{"formula": "Pd3Sn", "sg": "P6_3/mmc", "xc": "r2SCAN", "formation energy [eV per atom]": -0.47}
{"formula": "C8H12S4", "sg": "P-1", "xc": "HSE06+D3", "volume [Å³ per atom]": 11.4}
{"formula": "Cs2ZrI3Cl3", "sg": "Fmm2", "xc": "HSE06", "calculated smallest direct gap [eV]": 2.994}
{"formula": "Ta7NbC4", "sg": "Pm", "xc": "v2-sregTM", "density of states within about 0.4 eV of the Fermi level [states/eV per atom]": 0.260}
{"formula": "Ba6NiAu", "sg": "P-31c", "xc": "PBEsol", "volume [Å³ per atom]": 46.9}
{"formula": "MnGa2Al6", "sg": "P-62m", "case": "+2% uniaxial strain along [0001], other dimensions held", "xc": "HSE06", "energy relative to the unstrained cell [meV/atom]": 2.854, "uniaxial stress, positive in tension [GPa]": 2.700}
{"formula": "GaBN2", "sg": "P-4m2", "xc": "evGW0@r²SCAN", "calculated band gap [eV]": 4.49}
{"formula": "ZnSe (zinc(II) selenide)", "xc": "DD-r²SCANH", "calculated band gap [eV]": 2.60, "measured": "band gap 2.82 eV"}
{"formula": "Sn3NbS3Se5", "sg": "P3m1", "xc": "HSE06", "remark": "doubtful: it includes the strain energy of another functional's geometry", "formation energy [eV per atom]": -0.50}
{"formula": "HgS", "sg": "Pnma", "xc": "HSE06+D3", "density [g/cm³]": 7.396, "mean distance to the nearest neighbour [Å]": 2.356, "lattice constant a [Å]": 7.238, "lattice constant b [Å]": 6.571, "lattice constant c [Å]": 4.393, "mean distance from the S site to its 2 nearest neighbours [Å]": 2.359, "measured": "HgS (cinnabar, P3121): density 8.09 g/cm³"}
{"formula": "C16H20S2", "sg": "P-1", "xc": "r²SCAN+rVV10", "volume [Å³ per atom]": 9.0}
{"formula": "Pt2RhCo4Ni", "sg": "P4/mmm", "xc": "HSE06", "density of states within about 0.2 eV of the Fermi level [states/eV per atom]": 0.284, "spin polarisation near the Fermi level [%]": -22.77, "largest spin moment on one atom [μB]": 2.300}
{"formula": "C26H12Se8", "sg": "P-1", "xc": "HSE12", "calculated smallest direct gap [eV]": 2.558, "hole mass (harmonic mean over directions) [m_e]": 1.902}
{"formula": "In2VAsO8", "sg": "I-4", "xc": "PBEsol", "volume [Å³ per atom]": 10.9}
{"formula": "CdO", "sg": "Fm-3m", "xc": "HSE03", "calculated smallest direct gap [eV]": 1.942, "measured": "smallest direct gap 2.3 eV (rock salt)"}
{"formula": "SrYF5", "sg": "Immm", "xc": "HSE06", "calculated band gap [eV]": 8.49}
{"formula": "Nb3Hf3GeSi2", "sg": "P-62m", "xc": "PET-OMat-S (machine-learned potential)", "bulk modulus [GPa]": 156}
{"formula": "Bi2YS4I", "sg": "C2/m", "xc": "PBEsol", "formation energy [eV per atom]": -0.99}
{"formula": "MgZrPd2", "sg": "Fm-3m", "xc": "LDA", "calculated band gap [eV]": 0.00}
{"formula": "LiCuZnHfS4", "sg": "P222", "case": "under uniaxial strain of +1% in the [010] direction", "xc": "HSE06", "calculated smallest direct gap [eV]": 2.699, "hole mass (harmonic mean over directions) [m_e]": 1.371, "energy relative to the unstrained cell [meV/atom]": 0.187, "uniaxial stress, positive in tension [GPa]": 0.351}
{"formula": "PtHg5", "sg": "P-62m", "xc": "HSE06", "remark": "doubtful: it includes the strain energy of another functional's geometry", "formation energy [eV per atom]": 0.09}
{"formula": "SnGe", "sg": "Amm2", "case": "under uniaxial strain of -1% in the [100] direction", "xc": "PET-OMAD-S (machine-learned potential)", "volume [Å³ per atom]": 22.7}
{"formula": "Pd2Pt6Si", "sg": "Immm", "case": "under uniaxial strain of -1% in the [010] direction", "xc": "r2SCAN", "volume [Å³ per atom]": 14.8}
{"formula": "CrV3P4", "sg": "Pm", "case": "lattice fixed to that of CrMn3P4", "xc": "HISS", "calculated band gap [eV]": 0.00}
{"formula": "V3CP", "sg": "Cmcm", "xc": "PBEsol+DMFT", "largest lasting moment of a d shell in the paramagnet [μB]": 0.183, "largest instantaneous moment of a d shell [μB]": 1.817, "mass enhancement of the quasiparticles": 1.234}
{"formula": "Pb4SnS3Se2", "sg": "I4/mmm", "xc": "TASK", "calculated smallest direct gap [eV]": 1.012}
{"formula": "CoRhAl", "sg": "P3m1", "xc": "r2SCAN", "remark": "doubtful", "volume [Å³ per atom]": 13.3}
{"formula": "Cd4SnSiO8", "sg": "P3m1", "xc": "BLYP+D3", "volume [Å³ per atom]": 14.9}
{"formula": "C7H7NO2Se4", "sg": "P21/c", "case": "on the lattice of C7H7NO2S4", "xc": "r²SCAN+D3(BJ)", "calculated band gap [eV]": 1.29}
{"formula": "Y2ZnHfO6", "sg": "C2/m", "xc": "PBEsol", "formation energy [eV per atom]": -3.15}
{"formula": "γ′-Ni3Al", "sg": "Pm-3m", "xc": "PBEsol", "density of states within about 0.2 eV of the Fermi level [states/eV per atom]": 0.917, "mean Fermi velocity [10⁵ m/s]": 2.367, "spin polarisation near the Fermi level [%]": -37.31, "shear modulus (Hill average) [GPa]": 93.73, "Young's modulus (Hill average) [GPa]": 243.5, "elastic constant C11 [GPa]": 267.5, "measured": "shear modulus 77.8 GPa (L1_2), Young's modulus 201 GPa (γ', polycrystalline average), C11 230 GPa (L1_2, extrapolated to 0 K)"}
{"formula": "CdSb2", "sg": "Pa-3", "xc": "LDA", "density of states within about 0.4 eV of the Fermi level [states/eV per atom]": 0.612}